Relaxed structures from a DFT study of O at the coincidence interface of Cu(111) with Al-terminated wurtzite AlN(0001)

They can include metastable forms and reference structures, such as a clean host or a free molecule. Learned potentials proposed many of the starting structures, and made any amorphous part.

A periodic cell (Al36Cu91N36O), relaxed in r2SCAN with the first 31 atoms held:
164
Lattice="8.849 2.1896 0 -6.3207 6.5687 0 0 0 24.834" pbc="T T T"
Al -0.415 1.695 21.163
Al 2.532 2.424 21.188
Al 5.483 3.158 21.188
Al -2.521 3.887 21.188
Al 0.422 4.62 21.188
Al 3.372 5.347 21.188
Al -4.635 6.074 21.163
Al -1.684 6.802 21.188
Al 1.267 7.54 21.163
N 2.532 8.752 21.696
N -2.098 2.185 21.773
N 0.848 2.913 21.769
N 1.684 5.836 21.773
N 4.638 6.561 21.769
N -3.369 7.286 21.773
N -0.419 8.024 21.769
N 3.796 3.643 21.854
N -1.261 5.103 21.875
Cu 6.308 2.039 23.657
Cu -1.423 2.164 23.677
Cu 3.806 2.225 23.672
Cu 1.15 2.269 23.657
Cu 2.563 4.343 23.672
Cu 5.019 4.361 23.672
Cu 1.365 6.432 23.677
Cu 3.929 6.621 23.657
Cu -3.725 6.712 23.677
Cu 2.532 8.752 23.653
Cu -0.07 4.348 23.751
Cu -2.51 4.449 23.751
Cu -1.202 6.512 23.751
Cu 5.041 1.445 0.894
Cu -0.019 1.452 0.852
Cu 2.501 1.488 0.878
Cu -1.272 3.62 0.929
Cu 3.796 3.643 0.899
Cu 6.309 3.597 0.877
Cu 1.27 3.662 0.894
Cu 0.028 5.834 0.93
Cu 2.577 5.84 0.878
Cu 5.076 5.82 0.892
Cu -5.042 5.851 0.852
Cu -2.54 5.854 0.929
Cu 1.279 8.001 0.852
Cu 1.262 0.717 2.94
Cu 7.589 2.902 2.94
Cu 2.533 7.29 2.939
Cu -2.529 2.896 2.959
Cu 0.006 2.904 2.955
Cu 2.529 2.909 2.954
Cu 5.058 2.905 2.953
Cu -3.794 5.093 2.954
Cu -1.262 5.096 2.966
Cu 1.275 5.099 2.961
Cu 3.797 5.096 2.952
Cu -2.533 7.293 2.962
Cu 0.002 7.291 2.955
Cu -1.264 2.175 5.005
Cu 1.264 2.174 5.004
Cu 3.791 2.175 5.007
Cu 6.318 2.174 5.005
Cu -2.527 4.364 5.016
Cu -0.001 4.365 5.016
Cu 2.529 4.363 5.007
Cu 5.054 4.364 5.007
Cu -3.794 6.552 5.005
Cu -1.266 6.551 5.017
Cu 1.262 6.554 5.006
Cu 3.791 6.553 5.004
Cu 2.527 8.743 5.003
Cu -0.001 1.448 7.062
Cu 2.527 1.439 7.058
Cu 5.046 1.439 7.064
Cu -1.262 3.634 7.081
Cu 1.263 3.636 7.064
Cu 3.789 3.631 7.057
Cu 6.317 3.633 7.057
Cu -5.057 5.814 7.062
Cu -2.532 5.812 7.083
Cu -0.009 5.823 7.08
Cu 2.523 5.82 7.056
Cu 5.057 5.816 7.065
Cu 1.253 8.01 7.06
Cu 1.267 0.696 9.1
Cu -2.505 2.906 9.12
Cu 0.023 2.909 9.132
Cu 2.528 2.894 9.105
Cu 5.047 2.902 9.103
Cu 7.583 2.911 9.097
Cu -3.804 5.056 9.133
Cu 1.235 5.107 9.12
Cu 3.781 5.082 9.102
Cu -2.542 7.247 9.123
Cu -0.033 7.294 9.13
Cu 2.507 7.272 9.097
Cu -1.271 5.087 9.16
Cu 2.344 4.442 11.148
Cu 5.216 4.466 11.145
Cu 2.52 8.732 11.129
Cu 3.795 1.971 11.152
Cu 1.25 2.121 11.181
Cu -1.208 2.163 11.216
Cu 6.354 2.181 11.173
Cu -3.832 6.489 11.222
Cu 1.224 6.598 11.214
Cu 3.749 6.573 11.177
Cu -0.045 4.345 11.293
Cu -2.523 4.392 11.296
Cu -1.246 6.519 11.293
O 3.789 3.631 12.088
Al 2.95 0.738 13.603
Al 0.819 2.905 13.595
Al -4.206 4.399 13.595
Al 6.731 4.364 13.605
Al -1.262 5.102 13.577
Al 1.702 5.826 13.603
Al -0.4 8.003 13.595
Al 2.531 8.753 13.627
Al 3.794 3.641 13.819
N -2.529 3.885 14.244
N 0.426 4.614 14.243
N -1.683 6.807 14.244
N -0.434 1.694 14.261
N 2.495 2.415 14.285
N 5.506 3.131 14.283
N 3.381 5.379 14.283
N -4.628 6.089 14.261
N 1.276 7.524 14.26
Al -0.424 1.698 16.164
Al 2.512 2.415 16.176
Al 5.499 3.146 16.175
Al -2.528 3.887 16.151
Al 0.423 4.613 16.151
Al 3.373 5.367 16.175
Al -4.629 6.079 16.163
Al -1.681 6.806 16.151
Al 1.268 7.53 16.163
N -2.107 2.19 16.778
N 0.837 2.916 16.781
N 3.795 3.643 16.751
N -4.205 4.378 16.78
N -1.262 5.102 16.762
N 1.683 5.827 16.777
N -3.362 7.29 16.778
N -0.418 8.013 16.78
N 2.531 8.752 16.766
Al -2.105 2.189 18.675
Al 0.844 2.916 18.677
Al 3.795 3.643 18.659
Al -4.208 4.372 18.677
Al -1.261 5.103 18.661
Al 1.684 5.829 18.675
Al -3.363 7.29 18.675
Al -0.42 8.02 18.677
Al 2.531 8.752 18.669
N -0.42 1.7 19.264
N 2.538 2.43 19.283
N 5.474 3.16 19.283
N -2.52 3.893 19.29
N 0.416 4.617 19.29
N 3.374 5.338 19.283
N -4.629 6.075 19.264
N -1.679 6.798 19.29
N 1.265 7.532 19.264
